WSi₂ (C11b) (211) twin boundary with S on Si sites, 1 solute atom per 0.85 nm² by r²SCAN (remark: not checked against measurements) -> minimum segregation energy over all sites, relative to a substitutional site in bulk WSi₂ (negative if bound) -1.31 eV